1. hexagonal Cd4Te3Se (P6_3mc): bond-order (force field) energy of mixing from CdTe and CdSe in the P63mc structure 6.381 meV/atom